Calculated properties

RPBE on r²SCAN+rVV10 geometries predicts that single Ca atom on free-standing monolayer 1H-WS₂ with a single W vacancy (remark: not checked against measurements; a trap on the path costs more to leave; leaving the opening costs more) has a barrier to pass through the sheet from where it lands of 0.63 eV.
RPBE on r²SCAN+rVV10 geometries predicts that Pt single atom + 2 V_S (adjacent, both top layer) in free-standing 1H-MoS₂ monolayer (remark: not checked against measurements) has a barrier to pass through the sheet from where it lands (from above) of 4.47 eV and a barrier to pass through the sheet from where it lands (from below) of 2.01 eV.